First-principles data

Within SCAN, PtTi$_2$ (Immm, orthorhombic) is found to have a density of states within about 0.4 eV of the Fermi level of 1.370 states/eV per atom.
Within PBEsol, AuVO2 (R-3m) (no spin) is found to have a density of states within about 0.4 eV of the Fermi level of 0.679 states/eV per atom.
Within PBE, Cu$_5$MgO$_6$ (P3m1, trigonal) is found to have a density of states within about 0.4 eV of the Fermi level of 0.954 states/eV per atom, a spin polarisation near the Fermi level of -14.71 % and a largest spin moment on one atom of 0.371 μB.
HfN$_7$Nb$_4$Ta$_2$ (Cm, monoclinic) was studied in r²SCAN, where its density of states within about 0.4 eV of the Fermi level equals 0.337 states/eV per atom.
Within r²SCAN+rVV10, Ir3CuAl12 (Pmm2) (at 2.5 GPa) is found to have a density of states within about 0.4 eV of the Fermi level of 0.220 states/eV per atom.
Within LDA, MoN$_6$Nb$_2$Ta$_2$Ti (P-6, hexagonal) is found to have a density of states within about 0.4 eV of the Fermi level of 0.143 states/eV per atom.
Within PBE, ordered Ta$_{0.5}$Nb$_{0.5}$C (C2/m, monoclinic) (C2/m order) is found to have a density of states within about 0.4 eV of the Fermi level of 0.333 states/eV per atom.
Within PBE, AlC$_4$SiTi$_6$ (P-6m2, hexagonal) is found to have a density of states within about 0.4 eV of the Fermi level of 0.306 states/eV per atom.